With GGA-PBEsol, we obtain for AlRuTi2 (space group #123) a softest optical mode frequency at q = 0 (negative if unstable) of 173.9 cm⁻¹.
Calculations on N5Nb2Ta2Ti (space group #12) with MACE-MPA-0 (machine-learned potential) yield a softest optical mode frequency at q = 0 (negative if unstable) of 73.99 cm⁻¹.
Calculations on BInP2 (space group #160) with PET-OMat-S (machine-learned potential) yield a softest optical mode frequency at q = 0 (negative if unstable) of 102.6 cm⁻¹.
With GGA-PBE, we obtain for IrCuAl4 (space group I422) a softest optical mode frequency at q = 0 (negative if unstable) of 123.9 cm⁻¹.
Calculations on AgAu2Sn (space group #187) with LDA yield a softest optical mode frequency at q = 0 (negative if unstable) of 82.45 cm⁻¹.
Calculations on LiMgPdSn-type CoFeRuSi with LDA yield a softest optical mode frequency at q = 0 (negative if unstable) of 233.2 cm⁻¹.
Calculations on CoCuMoNi (space group #119) with PET-OMat-S (machine-learned potential) yield a softest optical mode frequency at q = 0 (negative if unstable) of 167.3 cm⁻¹.
With EAM (force field), we obtain for AgCuAl2 (space group P-6m2) (remark: doubtful: it relaxed to a cell whose proportions differ from the given one's by over 8%) a softest optical mode frequency at q = 0 (negative if unstable) of 54.38 cm⁻¹.
Calculations on ordered Hf0.5Ti0.5B (space group #31) with GGA-PBEsol yield a softest optical mode frequency at q = 0 (negative if unstable) of 143.8 cm⁻¹.
Calculations on N3Nb2Ti (space group #63) with PET-OMAD-S (machine-learned potential) yield a softest optical mode frequency at q = 0 (negative if unstable) of 167.8 cm⁻¹.
Calculations on ordered Cd0.75Hg0.25S0.5Se0.5 (space group #8) with PET-OMAD-S+D3(BJ) (machine-learned potential) yield a softest optical mode frequency at q = 0 (negative if unstable) of 16.97 cm⁻¹.
Calculations on Ge3Si2Sn (space group #156) with GGA-PBEsol yield a softest optical mode frequency at q = 0 (negative if unstable) of 48.52 cm⁻¹.
Calculations on CoF4Mg (space group #65) with GGA-PBEsol yield a softest optical mode frequency at q = 0 (negative if unstable) of 74.13 cm⁻¹.
Calculations on AlInNSb (space group #156) with GGA-PBEsol yield a softest optical mode frequency at q = 0 (negative if unstable) of 60.66 cm⁻¹.
With PET-OMAD-S (machine-learned potential), we obtain for Pt3Pd2 (space group C2/m) a softest optical mode frequency at q = 0 (negative if unstable) of 95.11 cm⁻¹.
With PET-OMat-S (machine-learned potential), we obtain for IrMn2Pt (space group #12) (remark: not the ground state) a softest optical mode frequency at q = 0 (negative if unstable) of 66.86 cm⁻¹.
Calculations on ordered AlP0.5As0.5 (space group #160) with GGA-PBEsol yield a softest optical mode frequency at q = 0 (negative if unstable) of 85.48 cm⁻¹.
Calculations on AgRu3 (space group #123) with MACE-MPA-0 (machine-learned potential) yield a softest optical mode frequency at q = 0 (negative if unstable) of 86.90 cm⁻¹.
With GGA-PBEsol, we obtain for RuNiGeSi (space group P21) a softest optical mode frequency at q = 0 (negative if unstable) of 113.4 cm⁻¹.
Calculations on ordered Hg0.5Zn0.5Se0.5Te0.5 (space group #156) with PET-OMAD-S (machine-learned potential) yield a softest optical mode frequency at q = 0 (negative if unstable) of 23.78 cm⁻¹.
Calculations on AuPdSn8 (space group #21) with GGA-PBEsol yield a softest optical mode frequency at q = 0 (negative if unstable) of 38.93 cm⁻¹.
With SevenNet-0 (machine-learned potential), we obtain for Fe2PtNi9 (space group P-3m1) a softest optical mode frequency at q = 0 (negative if unstable) of 82.90 cm⁻¹.
Calculations on Ti2CSi (space group Pmc21) with PET-OMat-S (machine-learned potential) yield a softest optical mode frequency at q = 0 (negative if unstable) of 60.30 cm⁻¹.
Calculations on CsFe2SiAs (space group I4mm) with MACE-MPA-0 (machine-learned potential) yield a softest optical mode frequency at q = 0 (negative if unstable) of 63.63 cm⁻¹.